Computed values

Task: estimate the LDA result for GaAl5P3Sb3 (Pmm2) (remark: doubtful: the gap is so narrow that the bands may be crossed or inverted).
Answer: calculated E_gap 0.12 eV

Task: estimate the r2SCAN-L result for PtSnNbS₆ (P3m1, No. 156) (remark: doubtful: it includes the strain energy of another functional's geometry).
Answer: enthalpy of formation -0.68 eV atom⁻¹